Computed values

Crystal, Space group, Case, Functional, Remark, Work function [eV], observed
marcasite iron disulfide(100) surface, -, 8.8 Å thick, DFT-PBEsol, -, 4.8, -
tetragonal LaCuIrGe2 (lanthanum copper iridium germanide), I-4m2, "(100) surface plane, 4.2 Å thick", DFT (LDA), -, 4.0, -
YPSe4, -, "Si dopant on a P site (SiP) in a sheet, 1 out of 6", DFT-HSE06, doubtful, 6.6, -
tetragonal intermetallic Ir8Pt(100) surface, I4/mmm, 16.3 Å thick, DFT-r2SCAN, -, 4.9, -
rhombohedral intermetallic Sc4AgIn2Ga(10-10) surface, R-3m, 7.0 Å thick, DFT-PBEsol, -, 3.7, -
TaCo4Ga3, I4/mmm, "(100) surface, 6.1 Å film", DFT-r2SCAN, -, 4.6, -
orthorhombic IrGa2O6 (iridium gallium oxide), Pnnm, "(100) surface plane, 9.0 Å thick", r2SCAN+D3(BJ), -, 7.1, -
cubic intermetallic ZrPtZn2(110) surface, F-43m, 8.9 Å thick, DFT-PBEsol, -, 4.2, -
tetragonal intermetallic Ba4MgIn(110) surface, P4/mmm, 9.0 Å thick, r2SCAN+SOC, -, 2.6, -
rhombohedral LaFe2Si (lanthanum iron silicide), R3m, "(11-20) surface plane, 7.8 Å thick", mBEEF, doubtful, 3.7, -
hexagonal intermetallic PtCu3(0001) surface, P6_3/mmc, 8.4 Å thick, DFT-r2SCAN, -, 5.0, -
antimony trisulfide (Sb2S3), -, "neutral S-on-Sb antisite (SSb) (site 2 of 2) in a sheet, 30-atom host supercell", DFT (LDA), doubtful, 4.6, -
VRh, P4/mmm, "(101) surface, 8.7 Å film", DFT-PBEsol, -, 4.9, -
bct Sn, I4/mmm, "(101) surface, 10.3 Å film", DFT-HSE06, -, 4.3, Sn (phase not stated): work function 4.4 eV (value at 0 K)
Ag3InSn2, Cmcm, "(010) surface, 12.8 Å film", DFT-HSE06, -, 4.3, -
hexagonal TiCo6Si6 (titanium cobalt silicide), P6/mmm, "(10-11) surface plane, 3.6 Å thick", DFT-HSE06, -, 4.9, -